Relaxed structures from a DFT study of Zn at the coincidence interface of Cu(111) with N-terminated wurtzite AlN(000-1)

They can include metastable forms and reference structures, such as a clean host or a free molecule. Learned potentials proposed many of the starting structures, and made any amorphous part.

A slab (Al36Cu88N36, net moment 5.9 μB), relaxed in r2SCAN with the first 31 atoms held:
160
Lattice="8.849 2.1896 0 -6.3207 6.5687 0 0 0 35.87" pbc="T T F"
N 1.267 1.196 14.029
N 4.219 1.945 14.029
N 7.164 2.667 14.021
N -0.851 3.387 14.015
N 2.095 4.127 14.029
N 5.051 4.865 14.015
N -2.94 5.584 14.015
N -0.003 6.316 14.021
N 2.949 7.043 14.021
Al 0.829 2.896 14.648
Al 3.787 3.656 14.648
Al -3.355 7.284 14.648
Al -4.211 4.38 14.658
Al 6.729 4.367 14.658
Al -1.257 5.089 14.658
Al 1.676 5.836 14.672
Al -0.412 8.021 14.672
Al 2.525 8.737 14.672
Cu -0.004 0.984 17.049
Cu 6.314 3.134 16.995
Cu -1.249 3.168 16.955
Cu -2.552 5.348 16.955
Cu 0.017 5.346 16.995
Cu 2.546 5.334 17.049
Cu 5.061 5.319 16.955
Cu -5.071 5.355 16.995
Cu -1.282 7.519 17.049
Cu 1.263 7.531 16.978
Cu 2.513 0.97 17.111
Cu 3.792 3.136 17.111
Cu 1.276 3.161 17.111
N 0.842 2.909 6.502
N 4.634 6.559 6.502
N -0.423 8.018 6.501
N 3.791 3.639 6.729
N 6.741 4.369 6.729
N -1.265 5.098 6.729
N 1.684 5.828 6.728
N -3.372 7.288 6.729
N 2.527 8.748 6.728
Al 1.244 1.284 7.069
Al 4.29 1.914 7.068
Al 7.104 2.61 7.066
Al -0.767 3.373 7.067
Al 2.048 4.07 7.069
Al 5.036 4.933 7.067
Al -3.008 5.53 7.067
Al -0.02 6.393 7.066
Al 3.025 7.023 7.066
N 1.265 1.201 9.017
N 4.208 1.938 9.017
N 7.166 2.669 9.015
N -0.848 3.396 9.016
N 2.109 4.128 9.017
N 5.055 4.851 9.016
N -2.947 5.59 9.016
N 0.001 6.31 9.015
N 2.943 7.047 9.015
Al 0.842 2.908 9.585
Al 3.79 3.639 9.596
Al 6.74 4.368 9.592
Al -1.264 5.098 9.592
Al 1.685 5.829 9.594
Al 4.634 6.56 9.58
Al -3.372 7.289 9.596
Al -0.423 8.018 9.583
Al 2.527 8.748 9.594
N 0.842 2.907 11.512
N 3.789 3.64 11.519
N 6.738 4.367 11.512
N -1.262 5.097 11.511
N 1.685 5.829 11.515
N 4.634 6.562 11.505
N -3.37 7.29 11.519
N -0.423 8.017 11.508
N 2.526 8.748 11.515
Al 1.263 1.203 12.104
Al 4.216 1.938 12.104
Al 7.161 2.665 12.099
Al -0.847 3.392 12.094
Al 2.102 4.127 12.104
Al 5.054 4.86 12.094
Al -2.947 5.584 12.094
Al 0 6.315 12.099
Al 2.949 7.046 12.1
Cu -0.01 2.427 19.119
Cu 5.067 2.411 19.132
Cu 7.581 2.414 19.11
Cu -3.804 4.605 19.065
Cu -1.27 4.619 19.066
Cu 1.262 4.627 19.134
Cu 3.797 4.614 19.119
Cu 6.325 4.607 19.065
Cu -5.075 6.792 19.131
Cu -2.534 6.79 19.12
Cu 0.003 6.803 19.109
Cu 2.519 6.804 19.112
Cu 2.525 2.42 19.161
Cu -2.538 3.876 21.135
Cu -1.278 1.688 21.162
Cu 1.251 1.686 21.182
Cu 3.793 1.684 21.184
Cu 6.32 1.685 21.18
Cu -0.016 3.88 21.166
Cu 2.519 3.884 21.184
Cu 5.052 3.882 21.165
Cu -3.797 6.058 21.164
Cu -1.266 6.061 21.163
Cu 1.255 6.072 21.184
Cu 3.784 6.071 21.165
Cu 2.517 8.255 21.181
Cu -0.014 0.959 23.238
Cu 2.519 0.954 23.228
Cu -1.283 3.149 23.231
Cu 1.248 3.149 23.236
Cu 3.783 3.149 23.233
Cu 6.31 3.152 23.231
Cu -5.067 5.335 23.236
Cu -2.537 5.328 23.227
Cu -0.013 5.333 23.248
Cu 2.515 5.338 23.243
Cu 5.045 5.338 23.229
Cu -1.269 7.521 23.234
Cu 1.255 7.527 23.25
Cu -0.023 2.423 25.295
Cu 2.512 2.415 25.285
Cu 5.046 2.417 25.283
Cu 7.571 2.424 25.295
Cu -3.806 4.595 25.296
Cu -1.281 4.596 25.317
Cu 1.241 4.598 25.314
Cu 3.777 4.602 25.3
Cu 6.303 4.607 25.305
Cu -5.068 6.794 25.289
Cu -2.536 6.786 25.281
Cu -0.012 6.789 25.308
Cu 2.514 6.783 25.307
Cu 1.232 1.691 27.327
Cu 3.779 1.678 27.312
Cu 6.307 1.673 27.331
Cu 2.515 3.882 27.343
Cu -3.807 6.052 27.324
Cu 2.508 8.243 27.323
Cu -1.284 1.72 27.375
Cu -2.541 3.856 27.405
Cu -0.043 3.874 27.424
Cu 5.052 3.895 27.366
Cu -1.257 6.036 27.369
Cu 1.225 6.038 27.387
Cu 3.807 6.049 27.378
Cu -0.005 0.955 29.343
Cu 1.325 3.105 29.333
Cu 3.787 3.133 29.347
Cu 6.314 3.078 29.324
Cu 2.528 5.33 29.336
Cu -2.589 5.42 29.304
Cu -1.286 7.541 29.344
Cu 2.507 0.955 29.386
Cu -5.092 5.352 29.353
Cu 1.27 7.526 29.358

A slab (Al36Cu87N36Zn, net moment 5.9 μB), relaxed in r2SCAN with the first 31 atoms held:
160
Lattice="8.849 2.1896 0 -6.3207 6.5687 0 0 0 35.87" pbc="T T F"
N 1.267 1.196 14.029
N 4.219 1.945 14.029
N 7.164 2.667 14.021
N -0.851 3.387 14.015
N 2.095 4.127 14.029
N 5.051 4.865 14.015
N -2.94 5.584 14.015
N -0.003 6.316 14.021
N 2.949 7.043 14.021
Al 0.829 2.896 14.648
Al 3.787 3.656 14.648
Al -3.355 7.284 14.648
Al -4.211 4.38 14.658
Al 6.729 4.367 14.658
Al -1.257 5.089 14.658
Al 1.676 5.836 14.672
Al -0.412 8.021 14.672
Al 2.525 8.737 14.672
Cu -0.004 0.984 17.049
Cu 6.314 3.134 16.995
Cu -1.249 3.168 16.955
Cu -2.552 5.348 16.955
Cu 0.017 5.346 16.995
Cu 2.546 5.334 17.049
Cu 5.061 5.319 16.955
Cu -5.071 5.355 16.995
Cu -1.282 7.519 17.049
Cu 1.263 7.531 16.978
Cu 2.513 0.97 17.111
Cu 3.792 3.136 17.111
Cu 1.276 3.161 17.111
N 0.842 2.909 6.502
N 4.634 6.559 6.502
N -0.423 8.018 6.501
N 3.791 3.639 6.729
N 6.74 4.369 6.729
N -1.265 5.098 6.729
N 1.684 5.828 6.728
N -3.372 7.289 6.729
N 2.527 8.748 6.728
Al 1.244 1.284 7.069
Al 4.29 1.914 7.068
Al 7.104 2.61 7.066
Al -0.767 3.373 7.067
Al 2.047 4.07 7.069
Al 5.036 4.933 7.067
Al -3.008 5.53 7.067
Al -0.02 6.393 7.066
Al 3.025 7.023 7.066
N 1.265 1.201 9.017
N 4.208 1.938 9.017
N 7.166 2.669 9.015
N -0.848 3.396 9.016
N 2.109 4.129 9.018
N 5.055 4.851 9.016
N -2.947 5.59 9.016
N 0.001 6.311 9.015
N 2.943 7.047 9.015
Al 0.842 2.908 9.585
Al 3.79 3.639 9.596
Al 6.74 4.368 9.592
Al -1.264 5.098 9.592
Al 1.685 5.829 9.594
Al 4.634 6.56 9.58
Al -3.372 7.289 9.596
Al -0.423 8.018 9.583
Al 2.527 8.748 9.594
N 0.842 2.907 11.512
N 3.789 3.64 11.519
N 6.738 4.367 11.511
N -1.262 5.097 11.512
N 1.685 5.829 11.515
N 4.634 6.562 11.505
N -3.37 7.29 11.519
N -0.423 8.017 11.508
N 2.526 8.749 11.515
Al 1.263 1.203 12.104
Al 4.216 1.938 12.104
Al 7.161 2.665 12.099
Al -0.847 3.392 12.094
Al 2.102 4.127 12.104
Al 5.054 4.86 12.094
Al -2.947 5.584 12.094
Al 0 6.315 12.099
Al 2.949 7.046 12.099
Cu -0.01 2.427 19.12
Cu 5.067 2.413 19.134
Cu 7.58 2.414 19.111
Cu -3.803 4.608 19.065
Cu -1.268 4.621 19.063
Cu 1.263 4.629 19.13
Cu 3.799 4.615 19.119
Cu 6.326 4.608 19.064
Cu -5.076 6.794 19.133
Cu -2.534 6.793 19.122
Cu 0.003 6.804 19.11
Cu 2.519 6.807 19.109
Cu 2.526 2.421 19.161
Cu -2.535 3.883 21.132
Cu -1.276 1.689 21.162
Cu 1.254 1.687 21.185
Cu 3.793 1.688 21.189
Cu 6.317 1.685 21.182
Cu -0.012 3.884 21.16
Cu 2.523 3.889 21.183
Cu 5.056 3.887 21.166
Cu -3.799 6.063 21.169
Cu -1.268 6.063 21.164
Cu 1.256 6.076 21.18
Cu 3.787 6.078 21.16
Cu 2.516 8.255 21.184
Cu -0.011 0.96 23.236
Cu 2.52 0.957 23.243
Cu 6.311 3.149 23.232
Cu -1.275 3.153 23.218
Cu 1.254 3.153 23.228
Cu 3.788 3.155 23.232
Cu -5.067 5.341 23.246
Cu -2.54 5.335 23.235
Cu -0.013 5.338 23.238
Cu 2.519 5.348 23.234
Cu 5.048 5.351 23.221
Cu -1.274 7.521 23.245
Cu 1.25 7.528 23.253
Cu -0.008 2.424 25.281
Cu 2.518 2.424 25.286
Cu 5.045 2.416 25.292
Cu 7.581 2.418 25.297
Cu -3.81 4.611 25.316
Cu -1.28 4.608 25.303
Cu 1.25 4.613 25.294
Cu 3.78 4.621 25.282
Cu 6.31 4.615 25.273
Cu -5.065 6.792 25.311
Cu -2.544 6.783 25.311
Cu -0.021 6.784 25.316
Cu 2.507 6.797 25.314
Cu -1.278 1.687 27.316
Cu 1.248 1.682 27.329
Cu 3.78 1.668 27.329
Cu 6.318 1.674 27.332
Cu 2.512 3.887 27.33
Cu 5.045 3.877 27.315
Cu -2.545 3.902 27.362
Cu -0.023 3.904 27.354
Cu -3.8 6.046 27.433
Cu -1.291 6.043 27.427
Cu 1.225 6.055 27.389
Cu 3.78 6.094 27.37
Cu 2.551 8.238 27.387
Cu 2.51 1.06 29.338
Cu -1.282 3.11 29.312
Cu 1.24 3.172 29.345
Cu 2.519 5.345 29.326
Cu 5.051 5.285 29.318
Cu 1.251 7.558 29.336
Cu -0.009 0.991 29.352
Cu 3.762 3.192 29.398
Cu 6.328 3.161 29.394
Zn -1.284 7.599 29.424

A slab (Al36Cu87N36Zn, net moment 5.9 μB), relaxed in r2SCAN with the first 31 atoms held:
160
Lattice="8.849 2.1896 0 -6.3207 6.5687 0 0 0 35.87" pbc="T T F"
N 1.267 1.196 14.029
N 4.219 1.945 14.029
N 7.164 2.667 14.021
N -0.851 3.387 14.015
N 2.095 4.127 14.029
N 5.051 4.865 14.015
N -2.94 5.584 14.015
N -0.003 6.316 14.021
N 2.949 7.043 14.021
Al 0.829 2.896 14.648
Al 3.787 3.656 14.648
Al -3.355 7.284 14.648
Al -4.211 4.38 14.658
Al 6.729 4.367 14.658
Al -1.257 5.089 14.658
Al 1.676 5.836 14.672
Al -0.412 8.021 14.672
Al 2.525 8.737 14.672
Cu -0.004 0.984 17.049
Cu 6.314 3.134 16.995
Cu -1.249 3.168 16.955
Cu -2.552 5.348 16.955
Cu 0.017 5.346 16.995
Cu 2.546 5.334 17.049
Cu 5.061 5.319 16.955
Cu -5.071 5.355 16.995
Cu -1.282 7.519 17.049
Cu 1.263 7.531 16.978
Cu 2.513 0.97 17.111
Cu 3.792 3.136 17.111
Cu 1.276 3.161 17.111
N 0.842 2.909 6.502
N 4.634 6.559 6.502
N -0.423 8.018 6.501
N 3.791 3.639 6.729
N 6.741 4.369 6.729
N -1.265 5.098 6.729
N 1.684 5.828 6.728
N -3.372 7.289 6.729
N 2.527 8.748 6.728
Al 1.244 1.284 7.069
Al 4.29 1.914 7.068
Al 7.104 2.61 7.066
Al -0.767 3.373 7.067
Al 2.047 4.07 7.069
Al 5.036 4.933 7.067
Al -3.008 5.53 7.067
Al -0.021 6.393 7.066
Al 3.025 7.023 7.066
N 1.265 1.201 9.017
N 4.208 1.938 9.017
N 7.166 2.669 9.015
N -0.849 3.396 9.016
N 2.109 4.129 9.017
N 5.055 4.851 9.016
N -2.947 5.59 9.016
N 0.001 6.311 9.015
N 2.943 7.047 9.015
Al 0.842 2.908 9.585
Al 3.79 3.639 9.596
Al 6.74 4.368 9.592
Al -1.264 5.098 9.592
Al 1.685 5.829 9.594
Al 4.634 6.56 9.58
Al -3.372 7.289 9.596
Al -0.423 8.018 9.583
Al 2.527 8.748 9.594
N 0.841 2.907 11.512
N 3.789 3.64 11.519
N 6.738 4.367 11.511
N -1.262 5.097 11.512
N 1.685 5.829 11.515
N 4.634 6.562 11.505
N -3.37 7.29 11.519
N -0.423 8.017 11.508
N 2.526 8.749 11.515
Al 1.263 1.203 12.104
Al 4.216 1.938 12.104
Al 7.161 2.665 12.099
Al -0.847 3.392 12.094
Al 2.102 4.127 12.104
Al 5.054 4.86 12.094
Al -2.947 5.584 12.094
Al -0.001 6.315 12.099
Al 2.949 7.046 12.099
Cu -0.009 2.425 19.12
Cu 5.068 2.411 19.133
Cu 7.581 2.413 19.11
Cu -3.802 4.606 19.065
Cu -1.267 4.619 19.065
Cu 1.263 4.627 19.129
Cu 3.799 4.614 19.118
Cu 6.327 4.607 19.065
Cu -5.075 6.792 19.133
Cu -2.533 6.791 19.121
Cu 0.003 6.803 19.11
Cu 2.519 6.805 19.11
Cu 2.525 2.42 19.162
Cu -2.534 3.879 21.135
Cu -1.274 1.687 21.162
Cu 1.255 1.683 21.186
Cu 3.794 1.684 21.187
Cu 6.317 1.683 21.182
Cu -0.011 3.88 21.163
Cu 2.523 3.887 21.182
Cu 5.058 3.884 21.164
Cu -3.797 6.06 21.169
Cu -1.267 6.059 21.163
Cu 1.256 6.071 21.178
Cu 3.789 6.075 21.16
Cu 2.517 8.253 21.184
Cu -0.011 0.956 23.241
Cu 2.522 0.953 23.243
Cu -1.273 3.149 23.222
Cu 1.258 3.149 23.231
Cu 6.312 3.147 23.231
Cu 3.789 3.151 23.228
Cu -5.066 5.336 23.244
Cu -2.538 5.331 23.237
Cu -0.013 5.334 23.24
Cu 2.52 5.345 23.234
Cu 5.051 5.346 23.223
Cu -1.273 7.516 23.243
Cu 1.251 7.519 23.247
Cu -0.004 2.422 25.285
Cu 2.525 2.417 25.288
Cu 5.046 2.41 25.286
Cu 7.577 2.403 25.29
Cu -3.809 4.606 25.316
Cu -1.278 4.605 25.311
Cu 1.253 4.611 25.293
Cu 3.781 4.615 25.28
Cu 6.312 4.613 25.277
Cu -5.065 6.785 25.309
Cu -2.544 6.779 25.313
Cu -0.021 6.781 25.318
Cu 2.509 6.792 25.315
Cu -1.271 1.675 27.3
Cu 1.256 1.671 27.328
Cu 3.785 1.665 27.331
Cu 6.317 1.675 27.337
Cu 2.513 3.885 27.326
Cu 5.045 3.874 27.309
Cu -2.542 3.898 27.371
Cu -0.017 3.9 27.361
Cu -3.797 6.04 27.432
Cu -1.289 6.041 27.432
Cu 1.225 6.054 27.389
Cu 3.78 6.09 27.372
Cu 2.549 8.234 27.386
Cu 2.527 1.045 29.336
Cu 2.515 5.333 29.325
Cu 5.042 5.281 29.324
Cu -1.28 7.625 29.34
Cu 1.246 7.553 29.333
Cu 0 0.977 29.354
Zn -1.276 3.144 29.401
Cu 1.256 3.155 29.353
Cu 3.771 3.176 29.388
Cu 6.321 3.151 29.389

A slab (Al36Cu87N36Zn, net moment 5.9 μB), relaxed in r2SCAN with the first 31 atoms held:
160
Lattice="8.849 2.1896 0 -6.3207 6.5687 0 0 0 35.87" pbc="T T F"
N 1.267 1.196 14.029
N 4.219 1.945 14.029
N 7.164 2.667 14.021
N -0.851 3.387 14.015
N 2.095 4.127 14.029
N 5.051 4.865 14.015
N -2.94 5.584 14.015
N -0.003 6.316 14.021
N 2.949 7.043 14.021
Al 0.829 2.896 14.648
Al 3.787 3.656 14.648
Al -3.355 7.284 14.648
Al -4.211 4.38 14.658
Al 6.729 4.367 14.658
Al -1.257 5.089 14.658
Al 1.676 5.836 14.672
Al -0.412 8.021 14.672
Al 2.525 8.737 14.672
Cu -0.004 0.984 17.049
Cu 6.314 3.134 16.995
Cu -1.249 3.168 16.955
Cu -2.552 5.348 16.955
Cu 0.017 5.346 16.995
Cu 2.546 5.334 17.049
Cu 5.061 5.319 16.955
Cu -5.071 5.355 16.995
Cu -1.282 7.519 17.049
Cu 1.263 7.531 16.978
Cu 2.513 0.97 17.111
Cu 3.792 3.136 17.111
Cu 1.276 3.161 17.111
N 0.842 2.909 6.502
N 4.634 6.559 6.502
N -0.423 8.018 6.501
N 3.791 3.639 6.729
N 6.741 4.369 6.729
N -1.265 5.098 6.729
N 1.684 5.828 6.728
N -3.372 7.288 6.729
N 2.527 8.748 6.728
Al 1.244 1.284 7.069
Al 4.29 1.914 7.068
Al 7.104 2.61 7.066
Al -0.767 3.373 7.067
Al 2.048 4.07 7.069
Al 5.036 4.933 7.067
Al -3.008 5.53 7.067
Al -0.02 6.393 7.066
Al 3.025 7.023 7.066
N 1.265 1.201 9.017
N 4.208 1.938 9.017
N 7.166 2.669 9.015
N -0.848 3.396 9.016
N 2.109 4.129 9.017
N 5.055 4.851 9.016
N -2.947 5.59 9.016
N 0.001 6.31 9.015
N 2.943 7.047 9.015
Al 0.842 2.908 9.585
Al 3.79 3.639 9.596
Al 6.74 4.368 9.592
Al -1.264 5.098 9.592
Al 1.685 5.829 9.594
Al 4.634 6.56 9.58
Al -3.372 7.289 9.596
Al -0.423 8.018 9.583
Al 2.527 8.748 9.594
N 0.842 2.907 11.512
N 3.789 3.64 11.519
N 6.738 4.367 11.512
N -1.262 5.097 11.512
N 1.685 5.829 11.515
N 4.634 6.562 11.505
N -3.37 7.29 11.519
N -0.423 8.017 11.508
N 2.526 8.749 11.515
Al 1.263 1.203 12.104
Al 4.216 1.938 12.104
Al 7.161 2.665 12.099
Al -0.847 3.392 12.094
Al 2.102 4.127 12.104
Al 5.054 4.86 12.094
Al -2.947 5.584 12.094
Al 0 6.315 12.099
Al 2.949 7.046 12.099
Cu -0.011 2.424 19.119
Cu 5.067 2.408 19.135
Cu 7.58 2.409 19.109
Cu -3.805 4.604 19.064
Cu -1.267 4.617 19.06
Cu 1.263 4.625 19.134
Cu 3.798 4.611 19.121
Cu 6.325 4.602 19.061
Cu -5.076 6.793 19.132
Cu -2.534 6.789 19.121
Cu 0.004 6.801 19.107
Cu 2.519 6.803 19.111
Cu 2.525 2.42 19.166
Cu -2.536 3.873 21.119
Cu -1.279 1.678 21.156
Cu 1.251 1.683 21.191
Cu 3.79 1.679 21.189
Cu 6.32 1.678 21.185
Cu -0.013 3.874 21.16
Cu 2.523 3.885 21.194
Cu 5.055 3.876 21.165
Cu -3.802 6.058 21.166
Cu -1.263 6.059 21.155
Cu 1.259 6.07 21.18
Cu 3.786 6.072 21.166
Cu 2.517 8.251 21.184
Cu -0.021 0.95 23.242
Cu 2.514 0.951 23.247
Cu -1.281 3.135 23.204
Cu 1.253 3.147 23.241
Cu 3.785 3.144 23.242
Cu 6.309 3.138 23.238
Cu -2.532 5.329 23.202
Cu -0.002 5.324 23.227
Cu 5.051 5.339 23.21
Cu -1.268 7.516 23.237
Cu -5.076 5.336 23.252
Cu 2.518 5.349 23.255
Cu 1.259 7.517 23.262
Cu -0.025 2.401 25.281
Cu 2.511 2.412 25.308
Cu 5.046 2.405 25.307
Cu 7.564 2.385 25.317
Cu -3.788 4.621 25.262
Cu -1.266 4.569 25.256
Cu 1.268 4.605 25.326
Cu 3.797 4.626 25.274
Cu 6.298 4.597 25.279
Cu -0.001 6.745 25.292
Cu -5.1 6.792 25.316
Cu -2.527 6.78 25.277
Cu 2.492 6.803 25.386
Cu -1.359 1.621 27.317
Cu 3.781 1.645 27.332
Cu 0.046 3.82 27.341
Cu -2.523 3.871 27.324
Cu 2.621 3.915 27.325
Cu -1.241 5.945 27.305
Cu -3.834 6.14 27.308
Cu 3.84 6.191 27.317
Cu -0.036 8.092 27.326
Cu 1.206 1.71 27.357
Cu 5.043 3.871 27.364
Cu 1.304 5.993 27.624
Cu 2.478 8.284 27.591
Cu -3.409 5.052 29.344
Cu -1.59 7.051 29.349
Cu 2.309 1.058 29.359
Cu -0.291 1.981 29.383
Cu 4.075 2.858 29.439
Cu 1.549 3.531 29.369
Cu -1.017 4.456 29.362
Cu 6.043 4.843 29.441
Cu 3.531 5.169 29.353
Zn 6.606 2.481 29.457

A slab (Al36Cu87N36Zn, net moment 5.9 μB), relaxed in r2SCAN with the first 31 atoms held:
160
Lattice="8.849 2.1896 0 -6.3207 6.5687 0 0 0 35.87" pbc="T T F"
N 1.267 1.196 14.029
N 4.219 1.945 14.029
N 7.164 2.667 14.021
N -0.851 3.387 14.015
N 2.095 4.127 14.029
N 5.051 4.865 14.015
N -2.94 5.584 14.015
N -0.003 6.316 14.021
N 2.949 7.043 14.021
Al 0.829 2.896 14.648
Al 3.787 3.656 14.648
Al -3.355 7.284 14.648
Al -4.211 4.38 14.658
Al 6.729 4.367 14.658
Al -1.257 5.089 14.658
Al 1.676 5.836 14.672
Al -0.412 8.021 14.672
Al 2.525 8.737 14.672
Cu -0.004 0.984 17.049
Cu 6.314 3.134 16.995
Cu -1.249 3.168 16.955
Cu -2.552 5.348 16.955
Cu 0.017 5.346 16.995
Cu 2.546 5.334 17.049
Cu 5.061 5.319 16.955
Cu -5.071 5.355 16.995
Cu -1.282 7.519 17.049
Cu 1.263 7.531 16.978
Cu 2.513 0.97 17.111
Cu 3.792 3.136 17.111
Cu 1.276 3.161 17.111
N 0.842 2.909 6.502
N 4.634 6.559 6.502
N -0.423 8.018 6.501
N 3.791 3.639 6.729
N 6.74 4.369 6.729
N -1.265 5.098 6.729
N 1.685 5.829 6.728
N -3.372 7.288 6.729
N 2.526 8.749 6.728
Al 1.244 1.284 7.069
Al 4.289 1.914 7.069
Al 7.104 2.611 7.066
Al -0.767 3.373 7.068
Al 2.048 4.07 7.069
Al 5.035 4.933 7.067
Al -3.008 5.53 7.067
Al -0.02 6.393 7.066
Al 3.025 7.024 7.066
N 1.265 1.201 9.017
N 4.208 1.938 9.017
N 7.165 2.669 9.015
N -0.848 3.396 9.016
N 2.109 4.129 9.018
N 5.055 4.851 9.016
N -2.946 5.59 9.016
N 0.001 6.311 9.015
N 2.943 7.047 9.015
Al 0.842 2.908 9.585
Al 3.79 3.639 9.597
Al 6.74 4.368 9.592
Al -1.264 5.098 9.592
Al 1.685 5.829 9.595
Al 4.633 6.56 9.58
Al -3.372 7.289 9.596
Al -0.423 8.018 9.583
Al 2.526 8.748 9.595
N 0.842 2.907 11.512
N 3.789 3.64 11.519
N 6.738 4.367 11.512
N -1.262 5.097 11.512
N 1.685 5.829 11.515
N 4.634 6.562 11.505
N -3.37 7.29 11.519
N -0.423 8.017 11.508
N 2.526 8.749 11.515
Al 1.263 1.203 12.104
Al 4.216 1.938 12.104
Al 7.161 2.665 12.099
Al -0.847 3.392 12.094
Al 2.102 4.127 12.104
Al 5.054 4.86 12.094
Al -2.947 5.584 12.094
Al 0 6.315 12.099
Al 2.949 7.046 12.099
Cu -0.009 2.426 19.121
Cu 5.067 2.408 19.133
Cu 7.581 2.412 19.108
Cu -3.803 4.604 19.062
Cu -1.266 4.617 19.062
Cu 1.265 4.625 19.134
Cu 3.798 4.611 19.12
Cu 6.326 4.604 19.063
Cu -5.075 6.793 19.132
Cu -2.532 6.79 19.12
Cu 0.005 6.801 19.109
Cu 2.52 6.803 19.11
Cu 2.526 2.42 19.165
Cu -2.533 3.874 21.123
Cu -1.277 1.681 21.16
Cu 1.251 1.683 21.189
Cu 3.792 1.679 21.19
Cu 6.32 1.68 21.181
Cu -0.011 3.879 21.167
Cu 2.524 3.882 21.191
Cu 5.056 3.876 21.166
Cu -3.799 6.057 21.163
Cu -1.262 6.059 21.159
Cu 1.26 6.07 21.184
Cu 3.787 6.071 21.158
Cu 2.516 8.252 21.182
Cu 2.514 0.95 23.24
Cu -0.017 0.952 23.243
Cu -1.277 3.142 23.213
Cu 1.255 3.149 23.243
Cu 3.79 3.139 23.241
Cu 6.313 3.138 23.241
Cu -5.069 5.333 23.237
Cu -2.534 5.329 23.209
Cu -0.004 5.336 23.244
Cu 2.523 5.34 23.243
Cu 5.05 5.336 23.208
Cu -1.266 7.516 23.241
Cu 1.256 7.523 23.257
Cu -0.014 2.412 25.283
Cu 2.517 2.407 25.301
Cu 5.056 2.401 25.314
Cu 7.577 2.397 25.328
Cu -3.799 4.601 25.27
Cu -1.275 4.595 25.274
Cu 1.254 4.61 25.317
Cu 3.787 4.597 25.275
Cu 6.305 4.599 25.274
Cu -5.08 6.778 25.308
Cu -2.541 6.785 25.276
Cu -0.003 6.798 25.329
Cu 2.507 6.791 25.325
Cu -1.3 1.673 27.314
Cu 1.234 1.67 27.335
Cu 3.788 1.653 27.34
Cu -2.54 3.864 27.329
Cu 2.53 3.874 27.341
Cu -1.263 6.034 27.311
Cu -3.791 6.052 27.345
Cu 3.794 6.069 27.305
Cu -0.016 3.853 27.359
Cu 5.037 3.873 27.352
Cu 1.232 6.035 27.449
Cu 6.305 1.707 27.46
Cu 2.549 8.227 27.457
Cu 2.445 0.908 29.341
Cu -0.144 1.095 29.333
Cu 3.846 3.07 29.345
Cu -3.845 4.584 29.309
Cu -1.296 4.639 29.317
Cu 6.328 4.58 29.312
Cu 2.741 5.357 29.331
Cu -1.352 7.312 29.332
Zn 1.267 3.216 29.444
Cu 1.253 7.504 29.384
